{"formula": "Rb2MgGaSb2", "sg": "Ibam", "xc": "r²SCAN+rVV10", "formation energy [eV/atom]": -0.54}